Computed values

With r²SCAN, we obtain for rhombohedral KB₄O₆F (space group R3) an E_f of -2.65 eV/atom. Calculations on monoclinic AgTaOCl₄ (space group C2) with HSE yield a computed bandgap energy of 3.33 eV. With r²SCAN, we obtain for tetragonal tripotassium vanadate (K₃VO₄) (space group I4̄2m) (remark: or more) a hole effective mass in the heaviest direction of 50 m₀. With r2SCAN, of the electrons alone, at long wavelengths, we obtain for triclinic TlTaI₂Cl₆ (space group P1̄) an optical anisotropy Δn of 0.363 and a refr. index of 2.085.